Calculated properties

indium zinc oxide (amorphous, 2 In per 1 Zn), O atom (bonded to 4 Zn; 2.95 Å from the defect) at interstitial H (charge -1; as H on metal; nearest metals Zn at 1.6 Å, Zn at 1.8 Å, Zn at 2.9 Å, In at 2.9 Å and In at 3.1 Å) | HSE06 on r²SCAN geometries (remark: such values missed their lab check; a learned potential made the glass; usually not the lowest form at this charge) | ¹⁷O quadrupolar coupling constant C_Q 2.29 MHz
gallium zinc oxide (amorphous, 2 Ga per 1 Zn), O atom (bonded to 3 Ga; 3.86 Å from the defect) at interstitial H (charge -1; as a hydroxyl; nearest metals Ga at 2.4 Å, Zn at 2.5 Å, Zn at 2.7 Å, Ga at 3.2 Å and Ga at 3.2 Å) | DFT (r2SCAN) (remark: such values missed their lab check; a learned potential made the glass; metals trap two of the electrons) | ¹⁷O quadrupolar coupling constant C_Q 6.76 MHz | asymmetry ηQ of the quadrupole coupling tensor 0.31